Calculated properties

Within hybrid DFT (HSE06), ordered AlP$_{0.2}$Sb$_{0.8}$ [R3m, No. 160] is found to have a lattice parameter a of 4.264 Å, a lattice constant c of 52.31 Å, a crystal density of 3.948 g/cc, a mean nearest-neighbour (NN) spacing of 2.575 Å and a closest atom–atom distance of 2.377 Å.

Within HISS, ZrPdIn$_{2}$ (110) [P4/mmm, No. 123] (slab thickness = 6.8 Å) (remark: doubtful) is found to have a mean density of states in a window of roughly ±0.2 eV centred on E$_{F}$ of 0.534 states/eV per atom.

Within WC, Y$_{2}$FeAl$_{4}$Ga$_{2}$ [I4/mmm, No. 139] is found to have a net magnetization of 0.15 Bohr magnetons per atom.

A substitutional Pb impurity at the Al site (Pb$_{\mathrm{Al}}$) (next to 6 Al, 4 Co and 4 Ni) in RuCoNiAl$_{3}$ [P4mm, No. 99] (1 in every 12 substituted) was studied in DFT (PBEsol), where its mean density of states in a window of roughly ±0.4 eV centred on E$_{F}$ equals 0.479 states/eV per atom, its spin polarization near the Fermi level equals 1.35 %, its total spin magnetic moment of the cell equals 0.616 Bohr magnetons and its largest local magnetic moment (spin contribution) equals 0.203 Bohr magnetons.

BaY$_{2}$S$_{3}$ (10-10) [P-3m1, No. 164] (slab thickness = 3.4 Å) was studied in hybrid DFT (HSE06) (remark: doubtful: it includes the strain energy of another functional's geometry), where its surface energy σ equals 1.17 J/m².

Pt$_{3}$PdCo$_{2}$Si$_{6}$ [Pmm2, No. 25] was studied in PET-OMat-S (machine-learned potential), where its B$_{0}$ equals 180 GPa.

NbCo (001) [Pnma, No. 62] (slab thickness = 10.0 Å) was studied in DFT (PBEsol), where its mean density of states in a window of roughly ±0.2 eV centred on E$_{F}$ equals 0.861 states/eV per atom.

The (010) surface of MgCdZnSe3 [Imm2] (6.2 Å film) was studied in DFT (r2SCAN), where its electron affinity equals 3.60 eV.

Within optPBE-vdW, a substitutional Rh impurity at the Mo site (Rh$_{\mathrm{Mo}}$) in wolframite-type nickel molybdate (1 in every 8 substituted) (remark: not the ground state) is found to have a total spin magnetic moment of the cell of 15 Bohr magnetons and a largest local magnetic moment (spin contribution) of 1.481 Bohr magnetons.

Nb$_{3}$Mo$_{3}$AgAl [R3, No. 146] was studied in DFT (LDA), where its mean density of states in a window of roughly ±0.4 eV centred on E$_{F}$ equals 1.069 states/eV per atom.

Cu2BiSbS2F4 [Amm2] was studied in DFT (r2SCAN), where its m$_{h}$* (harmonic average over directions) equals 2.620 mₑ.

A substitutional Sb impurity at the Sn site (Sb$_{\mathrm{Sn}}$) (site 1 of 4) in Sn$_{4}$GeS$_{4}$Se [Cm, No. 8] (1 in every 12 substituted) was studied in hybrid DFT (HSE06), where its calculated E$_{gap}$ (HOMO-LUMO) equals 0.000 eV.

Hf$_{2}$Ta$_{4}$Si$_{3}$Ge [Amm2, No. 38] was studied in MS2 (remark: doubtful: it includes the strain energy of another functional's geometry), where its E$_{mix}$ (ref. HfTa$_{2}$Si$_{2}$ and HfTa$_{2}$Ge$_{2}$, both P4/mbm) equals 0.052 meV atom⁻¹.

Zr$_{2}$CoNi (010) [P2$_{1}$/m, No. 11] (slab thickness = 6.0 Å) was studied in HISS, where its mean density of states in a window of roughly ±0.2 eV centred on E$_{F}$ equals 0.504 states/eV per atom.

Within LDA+U, a substitutional Mo impurity at the Ti site (Mo$_{\mathrm{Ti}}$) in Ruddlesden–Popper Sr$_{3}$Ti$_{2}$O$_{7}$ [I4/mmm, No. 139] (1 in every 4 substituted) (remark: doubtful: the moment doesn't fit the electron count, so bands are partly filled on this k-mesh) is found to have a total spin magnetic moment of the cell of 1.299 Bohr magnetons and a largest local magnetic moment (spin contribution) of 0.658 Bohr magnetons.

Within hybrid DFT (HSE06), InGa$_{5}$Al$_{2}$N$_{8}$ [P3m1, No. 156] is found to have a calculated largest spacing between adjacent energy levels near the Fermi level of 2.396 eV and a calculated E$_{gap}$ (HOMO-LUMO) of 2.396 eV.